DD-r2SCAN predicts that the Ca–Zr complex (Ca_Al–Zr_Al) in aluminum nitride (ground-state configuration in each charge state) (remark: not checked against measurements) has a minimum eigenvalue of the elastic dipole tensor P(q = -1), electron chemical potential at the VBM (positive for a defect that expands the host) of 13.8 eV, a middle principal elastic dipole moment at charge -1, Fermi level at VBM (sign convention: positive expands the crystal) of 39.0 eV and a most positive principal value of the elastic dipole tensor for charge state -1, Fermi level pinned at the VBM (positive for an expansive defect) of 41.9 eV.